DFT results

We ran r2SCAN+rVV10 on BF$_{3}$ on clean Si$_{0.5}$Ge$_{0.5}$(100)-p(2×2) with buckled dimers (non-dissociative adsorption, θ = 0.82 nm⁻²) (remark: one random arrangement of the alloy; at best metastable, as a reacted form is lower in r2SCAN+rVV10) and found that its shortest non-bonded adsorbate B to surface Ge distance is 3.17 Å and its largest change in B–F bond distance upon adsorption is 0.010 Å.